At the DFT-r2SCAN level, InCu4Sc (space group F-43m, No. 216) (structure optimized with r2SCAN) shows a ρ₀λ figure of merit in the constant-mean-free-path approximation of 116 ×10⁻¹⁶ Ω m².
According to LAK, Sn2ZnLu (space group P4/nmm, No. 129) (structure optimized with r2SCAN) has an a-axis ρ₀λ figure of merit in the constant-mean-free-path approximation of 12.6 ×10⁻¹⁶ Ω m², a ρλ along the c axis at constant λ of 20.2 ×10⁻¹⁶ Ω m² and a constant-mean-free-path ρλ (harmonic mean over the three principal axes) of 14.4 ×10⁻¹⁶ Ω m².
According to DFT-PBEsol, RhLi4H5 (space group I4/mmm, No. 139) (structure optimized with r2SCAN) has an a-axis ρ₀λ figure of merit in the constant-mean-free-path approximation of 19.5 ×10⁻¹⁶ Ω m², a ρλ along the c axis at constant λ of 15.9 ×10⁻¹⁶ Ω m² and a constant-mean-free-path ρλ (harmonic mean over the three principal axes) of 18.1 ×10⁻¹⁶ Ω m².
According to r²SCAN+SOC, D022-Ga3Ti (remark: not checked against measurements) has an a-axis ρ₀λ figure of merit in the constant-mean-free-path approximation of 13.9 ×10⁻¹⁶ Ω m², a ρλ along the c axis at constant λ of 15.1 ×10⁻¹⁶ Ω m² and a directionally averaged resistivity–mean free path product, constant-λ approximation of 14.3 ×10⁻¹⁶ Ω m².
According to LAK, Be12W (space group I4/mmm, No. 139) (structure optimized with r2SCAN) has an a-axis ρ₀λ figure of merit in the constant-mean-free-path approximation of 29.9 ×10⁻¹⁶ Ω m², a ρλ along the c axis at constant λ of 17.6 ×10⁻¹⁶ Ω m² and a constant-mean-free-path ρλ (harmonic mean over the three principal axes) of 24.2 ×10⁻¹⁶ Ω m².
According to DFT-HSE06, AlB2 (space group P6/mmm) (remark: not checked against measurements) has an a-axis ρ₀λ figure of merit in the constant-mean-free-path approximation of 11.0 ×10⁻¹⁶ Ω m², a ρλ along the c axis at constant λ of 6.95 ×10⁻¹⁶ Ω m² and a directionally averaged resistivity–mean free path product, constant-λ approximation of 9.21 ×10⁻¹⁶ Ω m².
According to LAK, YCo2B2 (space group I4/mmm) (r2SCAN structure) has an a-axis ρ₀λ figure of merit in the constant-mean-free-path approximation of 17.5 ×10⁻¹⁶ Ω m², a ρλ along the c axis at constant λ of 10.2 ×10⁻¹⁶ Ω m² and a constant-mean-free-path ρλ (harmonic mean over the three principal axes) of 14.2 ×10⁻¹⁶ Ω m².
At the r²SCAN+SOC level, PdSr2 (space group Pnma, No. 62) (geometry optimized at the r²SCAN level, axis convention b < a < c) shows an a-axis ρ₀λ figure of merit in the constant-mean-free-path approximation of 43.8 ×10⁻¹⁶ Ω m², a ρλ along the b axis at constant λ of 49.2 ×10⁻¹⁶ Ω m², a ρλ along the c axis at constant λ of 37.3 ×10⁻¹⁶ Ω m² and a constant-mean-free-path ρλ (harmonic mean over the three principal axes) of 42.9 ×10⁻¹⁶ Ω m².
At the r²SCAN+SOC level, Pb3Zr5Te (space group P63/mcm, No. 193) (structure optimized with r2SCAN) shows an a-axis ρ₀λ figure of merit in the constant-mean-free-path approximation of 61.7 ×10⁻¹⁶ Ω m², a ρλ along the c axis at constant λ of 32.9 ×10⁻¹⁶ Ω m² and a constant-mean-free-path ρλ (harmonic mean over the three principal axes) of 47.8 ×10⁻¹⁶ Ω m².
At the DFT-r2SCAN level, Ru7B3 (space group P63mc, No. 186) (structure optimized with r2SCAN) shows an a-axis ρ₀λ figure of merit in the constant-mean-free-path approximation of 17.0 ×10⁻¹⁶ Ω m², a ρλ along the c axis at constant λ of 12.0 ×10⁻¹⁶ Ω m² and a constant-mean-free-path ρλ (harmonic mean over the three principal axes) of 14.9 ×10⁻¹⁶ Ω m².
At the TASK level, D022 VAl3 (space group I4/mmm, No. 139) (Al3Ti-type structure) (remark: not checked against measurements) shows an a-axis ρ₀λ figure of merit in the constant-mean-free-path approximation of 108 ×10⁻¹⁶ Ω m², a ρλ along the c axis at constant λ of 69.7 ×10⁻¹⁶ Ω m² and a directionally averaged resistivity–mean free path product, constant-λ approximation of 91.3 ×10⁻¹⁶ Ω m².
At the DFT-HSE06 level, NiMgGe (space group Pnma, No. 62) (geometry optimized at the r²SCAN level, axis convention b < a < c) shows an a-axis ρ₀λ figure of merit in the constant-mean-free-path approximation of 20.6 ×10⁻¹⁶ Ω m², a ρλ along the b axis at constant λ of 10.4 ×10⁻¹⁶ Ω m², a ρλ along the c axis at constant λ of 15.1 ×10⁻¹⁶ Ω m² and a constant-mean-free-path ρλ (harmonic mean over the three principal axes) of 14.2 ×10⁻¹⁶ Ω m².
At the DFT-PBEsol level, OsSi (space group Pm-3m) (remark: not checked against measurements) shows a ρ₀λ figure of merit in the constant-mean-free-path approximation of 15.6 ×10⁻¹⁶ Ω m².
According to DFT-r2SCAN, Pt5SiSb (space group P4/mmm) (r2SCAN structure) has an a-axis ρ₀λ figure of merit in the constant-mean-free-path approximation of 20.7 ×10⁻¹⁶ Ω m², a ρλ along the c axis at constant λ of 11.7 ×10⁻¹⁶ Ω m² and a constant-mean-free-path ρλ (harmonic mean over the three principal axes) of 16.4 ×10⁻¹⁶ Ω m².
At the r²SCAN+SOC level, Al2BaSi2 (space group Cmcm, No. 63) (r2SCAN-optimized geometry with lattice parameters a < c < b) shows an a-axis ρ₀λ figure of merit in the constant-mean-free-path approximation of 45.0 ×10⁻¹⁶ Ω m², a ρλ along the b axis at constant λ of 55.1 ×10⁻¹⁶ Ω m², a ρλ along the c axis at constant λ of 78.6 ×10⁻¹⁶ Ω m² and a constant-mean-free-path ρλ (harmonic mean over the three principal axes) of 56.5 ×10⁻¹⁶ Ω m².
At the DFT-r2SCAN level, TlHg (space group Pm-3m, No. 221) (structure optimized with r2SCAN) shows a ρ₀λ figure of merit in the constant-mean-free-path approximation of 9.02 ×10⁻¹⁶ Ω m².
According to DFT-PBEsol, Zr5ZnSb3 (space group P63/mcm) (r2SCAN structure) has an a-axis ρ₀λ figure of merit in the constant-mean-free-path approximation of 28.8 ×10⁻¹⁶ Ω m², a ρλ along the c axis at constant λ of 22.4 ×10⁻¹⁶ Ω m² and a constant-mean-free-path ρλ (harmonic mean over the three principal axes) of 26.3 ×10⁻¹⁶ Ω m².
According to DFT-r2SCAN, Ga2Cd2Sr (space group I4/mmm, No. 139) (structure optimized with r2SCAN) has an a-axis ρ₀λ figure of merit in the constant-mean-free-path approximation of 17.5 ×10⁻¹⁶ Ω m², a ρλ along the c axis at constant λ of 11.3 ×10⁻¹⁶ Ω m² and a constant-mean-free-path ρλ (harmonic mean over the three principal axes) of 14.8 ×10⁻¹⁶ Ω m².
At the r²SCAN+SOC level, Y3Ru (space group Pnma) (r2SCAN structure, axes c < a < b) shows an a-axis ρ₀λ figure of merit in the constant-mean-free-path approximation of 46.5 ×10⁻¹⁶ Ω m², a ρλ along the b axis at constant λ of 33.4 ×10⁻¹⁶ Ω m², a ρλ along the c axis at constant λ of 33.8 ×10⁻¹⁶ Ω m² and a constant-mean-free-path ρλ (harmonic mean over the three principal axes) of 37.0 ×10⁻¹⁶ Ω m².
According to DFT-HSE06, L12 ZrAl3 (structure optimized with r2SCAN) has a ρ₀λ figure of merit in the constant-mean-free-path approximation of 9.81 ×10⁻¹⁶ Ω m².
According to DFT-r2SCAN, Au2Y (space group I4/mmm, No. 139) (remark: not checked against measurements) has an a-axis ρ₀λ figure of merit in the constant-mean-free-path approximation of 17.2 ×10⁻¹⁶ Ω m², a ρλ along the c axis at constant λ of 13.8 ×10⁻¹⁶ Ω m² and a directionally averaged resistivity–mean free path product, constant-λ approximation of 15.9 ×10⁻¹⁶ Ω m².
According to DFT-r2SCAN, ZnPt5P (space group P4/mmm, No. 123) (structure optimized with r2SCAN) has an a-axis ρ₀λ figure of merit in the constant-mean-free-path approximation of 15.0 ×10⁻¹⁶ Ω m², a ρλ along the c axis at constant λ of 14.4 ×10⁻¹⁶ Ω m² and a constant-mean-free-path ρλ (harmonic mean over the three principal axes) of 14.8 ×10⁻¹⁶ Ω m².
According to DFT-HSE06, Ta3B2 (space group P4/mbm) (r2SCAN structure) has an a-axis ρ₀λ figure of merit in the constant-mean-free-path approximation of 18.7 ×10⁻¹⁶ Ω m², a ρλ along the c axis at constant λ of 11.8 ×10⁻¹⁶ Ω m² and a constant-mean-free-path ρλ (harmonic mean over the three principal axes) of 15.6 ×10⁻¹⁶ Ω m².
At the r²SCAN+SOC level, Sn4Pt (space group Ccce, No. 68) (structure optimized with r2SCAN, axes chosen so that b > a > c) shows an a-axis ρ₀λ figure of merit in the constant-mean-free-path approximation of 31.0 ×10⁻¹⁶ Ω m², a ρλ along the b axis at constant λ of 27.8 ×10⁻¹⁶ Ω m², a ρλ along the c axis at constant λ of 26.6 ×10⁻¹⁶ Ω m² and a constant-mean-free-path ρλ (harmonic mean over the three principal axes) of 28.4 ×10⁻¹⁶ Ω m².
At the DFT-PBEsol level, Cu2KSe2 (space group I4/mmm, No. 139) (structure optimized with r2SCAN) shows an a-axis ρ₀λ figure of merit in the constant-mean-free-path approximation of 17.6 ×10⁻¹⁶ Ω m², a ρλ along the c axis at constant λ of 93.4 ×10⁻¹⁶ Ω m² and a constant-mean-free-path ρλ (harmonic mean over the three principal axes) of 24.1 ×10⁻¹⁶ Ω m².
At the DFT-PBEsol level, YB12 (space group Fm-3m, No. 225) (structure optimized with r2SCAN) shows a ρ₀λ figure of merit in the constant-mean-free-path approximation of 18.6 ×10⁻¹⁶ Ω m².
At the r²SCAN+SOC level, InY3C (space group Pm-3m, No. 221) (structure optimized with r2SCAN) (remark: its Fermi surface is small, so slight doping could change this greatly) shows a ρ₀λ figure of merit in the constant-mean-free-path approximation of 297 ×10⁻¹⁶ Ω m².
At the DFT-r2SCAN level, RuTiSi (space group Ima2, No. 46) (structure optimized with r2SCAN, axes chosen so that b > a > c) shows an a-axis ρ₀λ figure of merit in the constant-mean-free-path approximation of 18.8 ×10⁻¹⁶ Ω m², a ρλ along the b axis at constant λ of 68.0 ×10⁻¹⁶ Ω m², a ρλ along the c axis at constant λ of 54.6 ×10⁻¹⁶ Ω m² and a constant-mean-free-path ρλ (harmonic mean over the three principal axes) of 34.8 ×10⁻¹⁶ Ω m².
According to LAK, RhGe4 (space group P3121, No. 152) (structure optimized with r2SCAN) has an a-axis ρ₀λ figure of merit in the constant-mean-free-path approximation of 54.4 ×10⁻¹⁶ Ω m², a ρλ along the c axis at constant λ of 21.7 ×10⁻¹⁶ Ω m² and a constant-mean-free-path ρλ (harmonic mean over the three principal axes) of 36.2 ×10⁻¹⁶ Ω m².
According to DFT-r2SCAN, LiIrGa2 (space group Fm-3m) (r2SCAN structure) has a ρ₀λ figure of merit in the constant-mean-free-path approximation of 8.28 ×10⁻¹⁶ Ω m².
At the DFT-r2SCAN level, Chevrel-phase Mo3Te4 (structure optimized with r2SCAN) shows an a-axis ρ₀λ figure of merit in the constant-mean-free-path approximation of 88.7 ×10⁻¹⁶ Ω m², a ρλ along the c axis at constant λ of 170 ×10⁻¹⁶ Ω m² and a constant-mean-free-path ρλ (harmonic mean over the three principal axes) of 106 ×10⁻¹⁶ Ω m².
According to DFT-r2SCAN, Pd4S (space group P-421c, No. 114) (structure optimized with r2SCAN) has an a-axis ρ₀λ figure of merit in the constant-mean-free-path approximation of 17.8 ×10⁻¹⁶ Ω m², a ρλ along the c axis at constant λ of 34.0 ×10⁻¹⁶ Ω m² and a constant-mean-free-path ρλ (harmonic mean over the three principal axes) of 21.2 ×10⁻¹⁶ Ω m².